Calculated properties

tetragonal In2NAs (P-4m2, #115) | optB88-vdW | DOS within ~0.4 eV of E_F: 0.230 states/eV per atom
orthorhombic ordered Mo0.5W0.5GeSi (Cmm2, #35), superlattice, 2/2 stacking | WC | DOS within ~0.4 eV of E_F: 0.188 states/eV per atom
MnP-type PdSi (Pnma) | GGA-PBE | DOS within ~0.4 eV of E_F: 0.274 states/eV per atom
WN (P63/mmc) | AM05 | DOS within ~0.4 eV of E_F: 0.425 states/eV per atom
orthorhombic Ni3Co3RuFe (Pmm2, #25), superlattice, 2/2 stacking | GGA-PBE | DOS within ~0.4 eV of E_F: 1.143 states/eV per atom | spin polarization near the Fermi level: -27.83 % | maximum site-projected spin moment: 2.803 μB
monoclinic VAlS4 (P2/m, #10) | LDA | DOS within ~0.4 eV of E_F: 0.440 states/eV per atom
orthorhombic VNbO4 (Cmmm, #65), superlattice, 1/1 stacking | GGA-PBEsol | DOS within ~0.4 eV of E_F: 0.538 states/eV per atom | spin polarization near the Fermi level: 76.69 % | maximum site-projected spin moment: 1.485 μB
WGeSi (Cmcm) | GGA-PBE | DOS within ~0.4 eV of E_F: 0.187 states/eV per atom
tetragonal ordered MnCoSb0.5As0.5 (P-4m2, #115), superlattice, 2/2 stacking | GGA-PBE | DOS within ~0.4 eV of E_F: 0.593 states/eV per atom | spin polarization near the Fermi level: 80.70 % | maximum site-projected spin moment: 3.168 μB
Mn2AsP (P21/c), 2 + 2 superlattice | GGA-PBEsol (remark: doubtful) | DOS within ~0.4 eV of E_F: 0.651 states/eV per atom | spin polarization near the Fermi level: -36.02 %
orthorhombic ordered PtGe0.5Si0.5 (Pmc2_1, #26) | GGA-PBE | DOS within ~0.4 eV of E_F: 0.264 states/eV per atom
Zr2MoWN4 (P-6m2), 1 + 1 superlattice | WC | DOS within ~0.4 eV of E_F: 0.427 states/eV per atom
tetragonal SnCuAg (I4/mmm, #139) | LAK | DOS within ~0.4 eV of E_F: 0.311 states/eV per atom
orthorhombic SnIn3Pd2Au2 (Pmm2, #25) | GGA-PBE | DOS within ~0.4 eV of E_F: 0.369 states/eV per atom
PdPtGeSi (Pmn21), 2 + 2 superlattice | GGA-PBEsol | DOS within ~0.4 eV of E_F: 0.257 states/eV per atom
monoclinic PdTi2ZrSi4 (Pm, #6) | LDA | DOS within ~0.4 eV of E_F: 0.615 states/eV per atom